DFT results

When BH₃* → BH₂* + H* on acac-precovered Rh(111) (1.9 acac/nm²) (1.57 nm² cell, acac: acetylacetonate) is calculated with harmonic transition-state theory on RPBE//rev-vdW-DF2 (remark: any barrier to entering the layer is left out), the log10(reaction probability per collision from the gas) at 300 °C, site blocking by the layer ignored is 0.0. We ran harmonic transition-state theory on r2SCAN+rVV10//rev-vdW-DF2 on the reaction HCN* → CH* + N* on Ir(111) precovered with 3.9 N per nm² (1.03 nm² cell) (remark: the same calculation in rev-vdW-DF2 missed its lab check on clean surfaces' barriers; the barrier may be too high, as the path starts above the reactants' lowest state; the layer rearranges into a higher form than its reference, and a lower one may exist; any barrier to entering the layer is left out) and found that its log10(reaction probability per collision from the gas) at 300 °C, site blocking by the layer ignored is -4.7. When the reaction AlI3* → AlI2* + I* on Al/Sc-terminated Al3Sc(111) precovered with 8.6 Cl per nm² (1.16 nm² cell) is calculated with harmonic transition-state theory on r2SCAN+rVV10//rev-vdW-DF2 (remark: the same calculation in rev-vdW-DF2 missed its lab check on clean surfaces' barriers; the saddle has no imaginary mode on a rigid slab; any barrier to entering the layer is left out; may be too fast, as any rise to the separated fragments isn't counted), the log10(reaction probability per collision from the gas) at 300 °C, site blocking by the layer ignored is -7.6. When the reaction N2O* → N2* + O* on Mo(110) precovered with 10.7 CO per nm² (1.12 nm² cell) is calculated with harmonic transition-state theory on rev-vdW-DF2 (remark: this method missed its lab check on clean surfaces' barriers; the layer rearranges into a higher form than its reference, and a lower one may exist; any barrier to entering the layer is left out), the log10(reaction probability per collision from the gas) at 300 °C, site blocking by the layer ignored is 0.0. When the reaction Co(CO)3(NO)* → Co(CO)2(NO)* + CO* on Co/Si-terminated CoSi(100) precovered with 20.5 Co per nm² (1.17 nm² cell) is calculated with harmonic transition-state theory on rev-vdW-DF2 (remark: this method missed its lab check on clean surfaces' barriers; may be too fast, as any rise to the separated fragments isn't counted), the log10 of the reactive sticking probability at 300 °C is 0.0. We ran harmonic transition-state theory on RPBE//rev-vdW-DF2 on the surface reaction MoF₆* → MoF₅* + F* on silicon-terminated tetragonal MoSi₂(112) precovered with 3.2 N(CH₃)₂/nm² (surface cell area 1.24 nm²) (remark: any barrier to entering the layer is left out; the saddle is mainly another motion than the bond's breaking; may be too fast, as any rise to the separated fragments isn't counted) and found that its log10(reaction probability per collision from the gas) at 300 °C, site blocking by the layer ignored is 0.0. We ran harmonic transition-state theory on RPBE//rev-vdW-DF2 on the reaction AlI3* → AlI2* + I* on Al/Ir-terminated IrAl(110) precovered with 7.8 Cl per nm² (1.02 nm² cell) (remark: the barrier may be too high, as the path starts above the reactants' lowest state; any barrier to entering the layer is left out; the saddle is mainly another motion than the bond's breaking; may be too fast, as any rise to the separated fragments isn't counted) and found that its log10(reaction probability per collision from the gas) at 300 °C, site blocking by the layer ignored is -17.4. We ran harmonic transition-state theory on optB88-vdW//rev-vdW-DF2 on the reaction HCl* → Cl* + H* on Ru/Si-terminated CsCl-type RuSi(110) precovered with 8.2 Cl per nm² (surface cell area 0.97 nm²) (remark: the same calculation in rev-vdW-DF2 missed its lab check on clean surfaces' barriers; the layer has a lower arrangement that the search missed; the surface itself rearranges; the layer rearranges into a higher form than its reference, and a lower one may exist; the search may have missed a lower arrangement of the layer) and found that its log10(reaction probability per collision from the gas) at 300 °C, site blocking by the layer ignored is -4.7. When the reaction Ti(CH3)2Cp2* → Ti(CH3)Cp2* + CH3* on Si-terminated C54-TiSi2(111) precovered with 2.8 (Cp) per nm² (1.82 nm² cell) is calculated with harmonic transition-state theory on rev-vdW-DF2 (remark: this method missed its lab check on clean surfaces' barriers; any barrier to entering the layer is left out; no saddle, and the path may rise further; may be too fast, as any rise to the separated fragments isn't counted), the log10(reaction probability per collision from the gas) at 300 °C, site blocking by the layer ignored is -0.8. When SiH₃Cl(a) → SiH₃(a) + Cl(a) on Si-terminated t-WSi₂(112) predosed to a coverage of 6.4 Br atoms/nm² (surface cell area 1.24 nm²) is calculated with harmonic transition-state theory on rev-vdW-DF2 (remark: this method missed its lab check on clean surfaces' barriers; the layer has a lower arrangement that the search missed; the surface itself rearranges; the layer rearranges into a higher form than its reference, and a lower one may exist), the log10(reaction probability per collision from the gas) at 300 °C, site blocking by the layer ignored is -16.2. We ran harmonic transition-state theory on optB88-vdW//rev-vdW-DF2 on CH₃OH* dissociation to CH₂OH* + H* on F/Ru(0001) with 11.8 F atoms/nm² (surface cell area 1.02 nm²) (remark: the same calculation in rev-vdW-DF2 missed its lab check on clean surfaces' barriers; the barrier may be too high, as the path starts above the reactants' lowest state; any barrier to entering the layer is left out) and found that its log10(reaction probability per collision from the gas) at 300 °C, site blocking by the layer ignored is -5.2. When the dissociation of adsorbed SiH₃CH₃ into adsorbed CH₃ and SiH₃ on Si-terminated NbSi₂(101̄2) with 16.3 preadsorbed F atoms per nm² (surface cell area 1.53 nm²) is calculated with harmonic transition-state theory on RPBE//rev-vdW-DF2 (remark: the layer has a lower arrangement that the search missed; the surface itself rearranges; the layer rearranges into a higher form than its reference, and a lower one may exist; may include a further rebuilding of the surface; a lower path, on which other bonds change too, may exist), the log10(reaction probability per collision from the gas) at 300 °C, site blocking by the layer ignored is -50.3. When Co(CH₂CHCH₂)(CO)₃* → Co(CH₂CHCH₂)(CO)₂* + CO* on CoSi₂(111) with Si termination and a N(CH₃)₂ precoverage of 2.7 per nm² (surface cell area 1.49 nm²) is calculated with harmonic transition-state theory on rev-vdW-DF2 (remark: this method missed its lab check on clean surfaces' barriers; the path may rise further; any barrier to entering the layer is left out; only an estimate, as no saddle converged; may be too fast, as any rise to the separated fragments isn't counted), the log10(reaction probability per collision from the gas) at 300 °C, site blocking by the layer ignored is -3.5. We ran harmonic transition-state theory on rev-vdW-DF2 on the reaction SiH3Cl* → SiH2Cl* + H* on Ni/Si-terminated NiSi(111) precovered with 7.8 Ni per nm² (1.16 nm² cell) (remark: this method missed its lab check on clean surfaces' barriers; the saddle is mainly another motion than the bond's breaking) and found that its log10 of the reactive sticking probability at 300 °C is 0.0. When the reaction SiH3N(CH3)2* → N(CH3)2* + SiH3* on Si-terminated MnP-type RhSi(011) (axes b < a < c) precovered with 3.8 PF3 per nm² (surface cell area 1.58 nm²) is calculated with harmonic transition-state theory on RPBE//rev-vdW-DF2 (remark: the barrier may be far too high, as the path may not begin at the reactant's lowest pose; only an estimate, as no saddle converged; may be too fast, as any rise to the separated fragments isn't counted), the log10(reaction probability per collision from the gas) at 300 °C, site blocking by the layer ignored is -18.7. When the dissociation of adsorbed Al(CH₃)₂Cl into adsorbed Al(CH₃)Cl and CH₃ on Al-terminated RuAl(100) with 13.0 preadsorbed F atoms per nm² (surface cell area 1.07 nm²) is calculated with harmonic transition-state theory on r2SCAN+rVV10//rev-vdW-DF2 (remark: the same calculation in rev-vdW-DF2 missed its lab check on clean surfaces' barriers; the barrier may be too high, as the path starts above the reactants' lowest state; the surface itself rearranges; the layer rearranges into a higher form than its reference, and a lower one may exist; any barrier to entering the layer is left out; may be too fast, as any rise to the separated fragments isn't counted), the log10(reaction probability per collision from the gas) at 300 °C, site blocking by the layer ignored is 0.0.